r2SCAN gives YRhTe in F-43m a computed bandgap energy of 0.6 eV.
PBEsol predicts that MnAg₂ in P4/nmm, no. 129 (remark: not the ground state) has a Debye temperature from elastic wave velocities of 296.6 K.
r2SCAN gives HgSb₂S₂Cl₂ in C2/m, no. 12 a hole eff. mass (directional harmonic avg.) of 0.489 m_e.
r2SCAN predicts that Mg₃Ir₂RhSn₃ in P6̄2m, no. 189 has a density of 9.460 g/cc, an average nearest-neighbor distance ⟨d_NN⟩ of 2.755 Å, a unit-cell parameter a of 7.538 Å, a c-axis length of 3.269 Å and a Sn-site bond length averaged over the 12 nearest neighbours of 2.969 Å.
WC gives ScAuSe₂ in P3̄m1, no. 164 (remark: doubtful: it includes the strain energy of another functional's geometry) a formation energy of -0.9 eV atom⁻¹.
r2SCAN+D3(BJ) gives InGa₅Te₃Se₃ in Cm, no. 8 (+2% [010] uniaxial strain) a volume of 29 Å^3/atom.
r2SCAN predicts that MgPd₅As in P4/mmm, no. 123 has a lowest optical phonon frequency at Γ (imaginary shown as negative) of 89.99 1/cm.
HSE06 predicts that CdThF₆ in Fm3̄m, no. 225 has a computed smallest direct gap of 8.220 eV, a hole eff. mass (directional harmonic avg.) of 0.969 m_e, a VRH shear modulus G of 19.70 GPa, a Young's modulus (Voigt–Reuss–Hill average) of 53.50 GPa, an elastic constant C11 of 142.4 GPa and an elastic constant C12 of 22.77 GPa.